rev-vdW-DF2 predicts that Ru(acac)3* on Ru(0001) with 12.6 Si* per nm² (1.59 nm² cell, acac: acetylacetonate) (remark: this method missed its lab check on clean surfaces; the surface itself rearranges; an adsorbed state may be short-lived; the layer has a lower arrangement that the search missed; the search may have missed a lower arrangement of the layer; it binds differently on the clean surface) has a change in adsorption energy relative to the clean surface (positive = weaker binding) of 2.28 eV.
optB88-vdW//rev-vdW-DF2 predicts that N2 on Si-precovered Mo(110) (16.9 Si/nm²) (surface cell area 1.12 nm²) (remark: the same calculation in rev-vdW-DF2 missed its lab check on clean surfaces; it binds differently on the clean surface) has a change in adsorption energy relative to the clean surface (positive = weaker binding) of 1.34 eV.
r2SCAN+rVV10//rev-vdW-DF2 gives atomic H adsorbed on Rh(211) precovered with 2.2 (Cp) per nm² (1.78 nm² cell) (remark: the same calculation in rev-vdW-DF2 missed its lab check on clean surfaces; the slab's lower magnetic state isn't used; the clean surface's cell may differ in width) a change in adsorption energy relative to the clean surface (positive = weaker binding) of 0.08 eV.
rev-vdW-DF2 gives Al(C2H5)3 adsorbed on Al/Ni-terminated NiAl(110) precovered with 5.3 C2H5 per nm² (0.94 nm² cell) (remark: this method missed its lab check on clean surfaces; the layer rearranges into a lower form than its reference; an adsorbed state may be short-lived; it binds differently on the clean surface) a change in adsorption energy relative to the clean surface (positive = weaker binding) of 0.55 eV.